DFT results

formula & symmetry & system & functional & remark & result \\
\hline
rocksalt ScN (001) surface & - & 9.0-Å-thick slab & DFT-PBE & - & ionization energy 3.20 eV \\
C40 VSi$_2$ & - & - & TPSS & - & density of states within about 0.4 eV of the Fermi level 0.456 states/eV per atom \\
hexagonal Ge$_3$C & P$\bar{6}$m2 & - & DFT-PBE & - & density of states within about 0.2 eV of the Fermi level 0.257 states/eV per atom \\
cubic Li$_2$AuSn (110) surface & F$\bar{4}$3m & 6.8-Å-thick slab & DFT-PBEsol & - & density of states within about 0.2 eV of the Fermi level 0.433 states/eV per atom \\
trigonal CdAl$_2$HfO$_6$ (11$\bar{2}$0) surface & P$\bar{3}$m1 & 3.4-Å-thick slab & HSE06@PBE & - & calculated smallest direct gap 4.462 eV \\
tetragonal PtPdSi & I$\bar{4}$m2 & - & AM05 & - & density of states within about 0.4 eV of the Fermi level 0.420 states/eV per atom \\
trigonal NbSi$_3$C$_4$ & P3m1 & neutral V$_{Si}$ (site 3 of 3), vs. pure elements, 32 atoms/cell & DFT (LDA) & doubtful: it includes the strain energy of another functional's geometry & formation energy 6.37 eV \\
tetragonal CuSnO$_2$ & P4/nmm & - & DFT-PBE & - & density of states within about 0.2 eV of the Fermi level 0.302 states/eV per atom \\
orthorhombic MgAl$_2$ (100) surface & Cmcm & 6.2-Å-thick slab & PET-MAD-S 1.6 (machine-learned potential) & - & surface energy 0.96 J/m² \\
rhombohedral CrSiTe$_3$ & R$\bar{3}$ & sheet, 1-layer-thick film & rVV10 & - & formation energy -0.03 eV per atom \\
trigonal MoSSe & P$\bar{3}$m1 & sheet, 3-layer stack & PBE+D3(BJ) & doubtful & ionization energy 5.34 eV \\
orthorhombic Li$_2$SiO$_3$ (110) surface & Cmc2$_1$ & 4.6-Å-thick slab & DFT (LDA) & - & electron affinity 2.66 eV \\
scheelite SrWO$_4$ & I4$_1$/a & - & DFT-PBEsol & - & calculated band gap 4.38 eV \\
orthorhombic Co$_3$Fe$_2$Ni (110) surface & Pmm2 & 8.1-Å-thick slab & DFT-PBE & - & work function 4.70 eV \\
tetragonal Ba$_2$HfZrO$_6$ & P4/mmm & - & DFT-r2SCAN & - & lattice constant a 4.185 Å; lattice constant c 8.371 Å \\
monoclinic ordered Hf$_{0.5}$Ti$_{0.5}$O$_2$ (010) surface & Pc & 14.8-Å-thick slab & DFT (LDA) & - & electron affinity 4.62 eV \\
trigonal V$_2$Mn & P$\bar{3}$m1 & - & LDA (VWN) & - & density of states within about 0.2 eV of the Fermi level 0.759 states/eV per atom; mean Fermi velocity 4.060 10⁵ m/s \\
delafossite PtCoO$_2$ (11$\bar{2}$0) surface & - & 7.0-Å-thick slab & DFT (LDA) & doubtful: it includes the strain energy of another functional's geometry & surface energy 2.16 J/m² \\
rhombohedral Sn$_4$As$_3$ & R$\bar{3}$m & neutral Sn$_{i}$, cell size N$_{atoms}$ = 28 & DFT-r2SCAN & - & largest shift of a host atom 0.317 Å \\
orthorhombic ordered Ta$_{0.5}$Nb$_{0.5}$Al$_3$ & Cmmm & -0.75% biaxial strain in the (010) plane, {001} in the parent tetragonal cell & DFT-PBE & - & density of states within about 0.4 eV of the Fermi level 0.163 states/eV per atom \\
orthorhombic MgGeN2 & Pna21 & (100) surface, 8.2 Å film & AM05 & doubtful: it includes the strain energy of another functional's geometry & surface energy 1.74 J/m² \\
trigonal TaWMo (11$\bar{2}$0) surface & P3m1 & 11.3-Å-thick slab & EAM (force field) & - & surface energy 2.29 J/m² \\
monoclinic TaNbO$_5$ & P2/m & W$_{Nb}$, sublattice concentration 1/4 & DFT-PBEsol & doubtful & lattice constant c 6.776 Å \\
tetragonal NiS & P4$_2$/mmc & neutral V$_{S}$, supercell size: 32 atoms, chemical potential limit: S-rich & LAK & doubtful: it includes the strain energy of another functional's geometry & formation energy 2.46 eV \\